Q: What does HSEsol give for LiMg2AlTe4 [I-4]?
A: The total magnetic moment per atom is 0.00 μ_B/atom.

Task: estimate the r²SCAN result for AgCo2SeCl3 [P2221].
Answer: total magnetic moment per atom 0.00 μ_B/atom

Q: What does r²SCAN give for NaVN2 [P4/nmm]?
A: The total magnetic moment per atom is 0.00 μ_B/atom.

Q: What does r²SCAN give for LaNi6P2 [Cmcm]?
A: The total magnetic moment per atom is 0.00 μ_B/atom.

Task: estimate the r²SCAN+rVV10 result for NaFePdF6 [P312].
Answer: total magnetic moment per atom 0.33 μ_B/atom

Task: estimate the r²SCAN result for NaBa2ScO2(O2)2 [C2].
Answer: total magnetic moment per atom 0.00 μ_B/atom

Q: What does rev-vdW-DF2 give for TlAs4O6Br [P6/mmm]?
A: The total magnetic moment per atom is 0.00 μ_B/atom.

Task: estimate the GGA-PBE result for Os2BeSi [Fm-3m].
Answer: total magnetic moment per atom 0.00 μ_B/atom

Q: What does r²SCAN+rVV10 give for Ca3HfTe2Br6 [R-3m]?
A: The total magnetic moment per atom is 0.00 μ_B/atom.

Q: What does GGA-PBE give for Sm2RhPd3In2 [Pn-3m] (remark: 4f moments left out)?
A: The total magnetic moment per atom is 0.00 μ_B/atom.

Task: estimate the GGA-PBE result for MgFe2O4 [R3m].
Answer: total magnetic moment per atom 0.00 μ_B/atom
Experiment gives MgFe2O4 (spinel, Fd-3m) a saturation moment per atom of 0.157 μB (0 K).

Q: What does r²SCAN give for orthorhombic-I ZrO2?
A: The total magnetic moment per atom is 0.00 μ_B/atom.

Q: What does r²SCAN give for KAl2F7 [P4/mmm]?
A: The total magnetic moment per atom is 0.00 μ_B/atom.

Q: What does r²SCAN+U give for Na5Ni3F18 [C2] (remark: the magnetic order is undecided)?
A: The total magnetic moment per atom is 0.04 μ_B/atom.

Task: estimate the r²SCAN+U result for RbCrHfF7 [Cmc21] (remark: the magnetic order is undecided).
Answer: total magnetic moment per atom 0.40 μ_B/atom

Q: What does r²SCAN+U give for CdMnO2 [I-42d]?
A: The total magnetic moment per atom is 0.00 μ_B/atom.

Q: What does r²SCAN give for NaAgSe [P4/nmm]?
A: The total magnetic moment per atom is 0.00 μ_B/atom.

Task: estimate the r²SCAN result for ordered Mg0.75Cd0.25S [P-43m].
Answer: total magnetic moment per atom 0.00 μ_B/atom

Q: What does GGA-PBE give for Lu2BiO4I [R-3m]?
A: The total magnetic moment per atom is 0.00 μ_B/atom.

Q: What does r²SCAN give for dolomite-type SrSn(BO3)2?
A: The total magnetic moment per atom is 0.00 μ_B/atom.

Task: estimate the r²SCAN result for Ca6MoTeO12 [R-3].
Answer: total magnetic moment per atom 0.00 μ_B/atom

Q: What does r²SCAN+U give for Ni(ClO2)(SeO4) [P-1]?
A: The total magnetic moment per atom is 0.00 μ_B/atom.

Q: What does r²SCAN+rVV10 give for RbNi(SeH)Se [Pnma]?
A: The total magnetic moment per atom is 0.00 μ_B/atom.

Task: estimate the r²SCAN result for Gd2FeSc2Cl4 [Cc] (remark: the magnetic order is undecided).
Answer: total magnetic moment per atom 0.00 μ_B/atom

Task: estimate the r²SCAN+rVV10 result for Br2O3 [P1].
Answer: total magnetic moment per atom 0.00 μ_B/atom

Task: estimate the r²SCAN+rVV10 result for PbGe2I6 [R-3m].
Answer: total magnetic moment per atom 0.00 μ_B/atom

Q: What does r²SCAN+rVV10 give for Cs2HgSnS4 [Fddd]?
A: The total magnetic moment per atom is 0.00 μ_B/atom.

Task: estimate the HSE result for defect chalcopyrite ZnAl2Se4.
Answer: total magnetic moment per atom 0.00 μ_B/atom

Task: estimate the r²SCAN result for LiOsO3 [Pmma].
Answer: total magnetic moment per atom 0.00 μ_B/atom

Task: estimate the r²SCAN+rVV10 result for Rb2AcSe2 [R-3m].
Answer: total magnetic moment per atom 0.00 μ_B/atom

Q: What does r²SCAN give for Mo2BP [P63/mmc]?
A: The total magnetic moment per atom is 0.00 μ_B/atom.

Task: estimate the r²SCAN result for Ni2VReO6 [R3].
Answer: total magnetic moment per atom 0.00 μ_B/atom